Calculated properties

* Ta₄AlC₂P (P6̄m2): r2SCAN absorption cross section per unit volume of a small sphere in water from 400 to 700 nm 12 μm²/μm³, absorption cross section per unit volume of a small sphere in water from 700 to 1350 nm 5.7 μm²/μm³
* Ba₂LaUO₆ (I4/m): r2SCAN+U shifted to the HSE06 gap direct absorption onset at α = 1 μm⁻¹ 5.36 eV, theoretical blueshift of the absorption onset from the bandgap 1.42 eV, direct absorption onset at α = 10 μm⁻¹ 5.75 eV, coefficient of direct absorption for 589 nm light 0.00 per μm, ideal PCE at 0.5 μm absorber thickness (direct transitions only) 0.0 %
* CaIrGe (P4/nmm): r2SCAN (remark: metallic, and in good metals electrons carry most of the heat) ratio of bulk to shear moduli (K/G) 1.58, v_l 4.24 km s⁻¹, sound velocity v_T (shear mode) 2.48 km s⁻¹, average elastic wave velocity v_m 2.75 km s⁻¹, characteristic Debye temperature Θ 301 K, minimum lattice thermal conductivity κ_min 0.69 W m-1 K-1
* Y₂Ru₂Al (C2/c): r2SCAN ε_2^inter(0.5 eV) 54, ε_2^inter(0.75 eV) 31, ε_2^inter(1 eV) 37, ε_2^inter(1.25 eV) 33, ε_2^inter(1.5 eV) 28, ε_2^inter(2 eV) 23
* Hf₂Pd₂Ag₂InAl (P4̄m2): r2SCAN worst-axis ρ_0λ 20.4 ×10⁻¹⁶ Ω m²
* Au₅In₂Sb₂ (P1̄): r2SCAN plasma energy ħω_p 6.46 eV, Fermi velocity v_F (rms) 10.1 ×10⁵ m/s, λ × ρ_0 12.6 ×10⁻¹⁶ Ω m², min. plasma freq. 5.88 eV, maximum plasma frequency 7.02 eV, ρ × λ (best axis) 10.9 ×10⁻¹⁶ Ω m²
* 15R-barium manganese trioxide (R3̄m): r2SCAN+U bulk modulus B 108 GPa
* Mn₃CrO₈ (P6₃mc): r2SCAN+U ΔH_f -1.83 eV per atom
* RbNpO₃ (Pm3̄m): r2SCAN ΔH_f -2.95 eV per atom
* La₂ScZnO (P4/mmm): r2SCAN number of electrons in occupied 3d states per Zn atom 10, DOS-weighted average of E − E_F over occupied Zn 3d states -6.94 eV, number of electrons in occupied 2p states per O atom 4.8, DOS-weighted average of E − E_F over occupied O 2p states -5.93 eV
* Sc₄ZrAl₂ (R3̄m): r2SCAN bulk modulus B 70 GPa
* Y₆GaSe₃S₂ (C2/m): r2SCAN electronic density of states at the Fermi level N(E_F) 0.35 per eV per atom